According to r2SCAN+rVV10, monoclinic LiCa2BiSe4 (Pm, monoclinic) has an E_form of -1.5 eV atom⁻¹.
According to r2SCAN+rVV10, MgZr2N2I4 (C2/m) has a theoretical density of 5.20 g/cm^3, a decomposition energy (negative if stable) of 149 meV per atom and a cohesive energy of 4.61 eV atom⁻¹.
According to r²SCAN, hexagonal SrRh6As4 (P-6m2, hexagonal) has a hyperbolic window width ΔE of 0.00 eV, a chroma C* of 3, a L* colour parameter of 77, an a* (CIE 1976 L*a*b*) of -3, a b* value of 0.00 and a lowest plasma energy E_p over electric-field directions of 3.00 eV.
At the anisotropic Eliashberg theory in PBEsol level, tetragonal LaIrIn5 (P4/mmm, tetragonal) shows a critical temperature within the anisotropic Migdal–Eliashberg formalism of 0.0 K.